DFT results

With rev-vdW-DF2, we obtain for a 5-atom Au cluster on β-Si3N4(10-10) with 4.5 NH2 and 4.5 NH per nm² (unreacted with the surface) (remark: the same calculation in r2SCAN+rVV10 missed its lab check) an E(heaped or upright) − E(flat-lying) of 0.21 eV.
With r²SCAN+rVV10, we obtain for Nb2 supported on trimethylsilylated α-cristobalite SiO2(101) with OSiMe3 and OH surface densities of 2.4 and 2.4 nm⁻², respectively (not reacted with the substrate) (remark: this method missed its lab check; may include a change of the surface itself; an atom lies within the surface; rests on an intact structure that is metastable against reacting with the surface; the flat form isn't level) an E(heaped or upright) − E(flat-lying) of 0.31 eV.
With RPBE, we obtain for a 5-atom Zn cluster on TiN(111) terminated by a complete NH layer at the positions of the next N layer (not reacted with the substrate) (remark: the same calculation in r2SCAN+rVV10 missed its lab check; an idealized termination) an E(heaped or upright) − E(flat-lying) of -0.13 eV.
With rev-vdW-DF2, we obtain for a 6-atom titanium cluster on the bare (110) surface of rutile TiO2 (not reacted with the substrate) (remark: the same calculation in r2SCAN+rVV10 missed its lab check; a larger cell may hold a lower, longer shape; rests on an intact structure that is metastable against reacting with the surface; depends on the slab's thickness; the flat form isn't level) an E(heaped or upright) − E(flat-lying) of -0.13 eV.
Calculations on Mg_4 on one layer of hexagonal BN (h-BN) (not reacted with the substrate) with rev-vdW-DF2 (remark: the same calculation in r2SCAN+rVV10 missed its lab check; a larger cell may hold a lower, longer shape) yield an E(heaped or upright) − E(flat-lying) of -0.37 eV.
Calculations on Fe6 cluster on Pt(111) (not reacted with the substrate) with RPBE (remark: the same calculation in r2SCAN+rVV10 missed its lab check) yield an E(heaped or upright) − E(flat-lying) of 0.64 eV.
Calculations on In6 cluster on Rh(111) (not reacted with the substrate) with PBEsol (remark: the same calculation in r2SCAN+rVV10 missed its lab check; a larger cell may hold a lower, longer shape) yield an E(heaped or upright) − E(flat-lying) of 1.16 eV.
With r²SCAN+rVV10, we obtain for In_6 on hydroxylated m-HfO2(-111) (2.3 terminal and 2.3 bridging OH groups per nm²) (not reacted with the substrate) (remark: this method missed its lab check; the flat form isn't level) an E(heaped or upright) − E(flat-lying) of -0.44 eV.
Calculations on Mg_4/GaAs(110) (clean surface) (not reacted with the substrate) with r²SCAN+rVV10 (remark: this method missed its lab check; a larger cell may hold a lower, longer shape; the heaped form may be barely stable, or a saddle; the flat form isn't level) yield an E(heaped or upright) − E(flat-lying) of 1.58 eV.
With RPBE, we obtain for Au_2/RuO2(110) (clean surface) (not reacted with the substrate) (remark: the same calculation in r2SCAN+rVV10 missed its lab check; the slab's magnetism may be an artefact) an E(heaped or upright) − E(flat-lying) of 0.86 eV.
Calculations on a tin cluster of 2 atoms on Ru(0001) precovered with a complete H layer in fcc threefold hollows (not reacted with the substrate) with r²SCAN+rVV10 (remark: this method missed its lab check; the heaped form may be barely stable, or a saddle) yield an E(heaped or upright) − E(flat-lying) of 2.54 eV.
With PBEsol, we obtain for Pt_3 on ML 1T-PtSe2 (not reacted with the substrate) (remark: the same calculation in r2SCAN+rVV10 missed its lab check; rests on an intact structure that is metastable against reacting with the surface) an E(heaped or upright) − E(flat-lying) of 0.38 eV.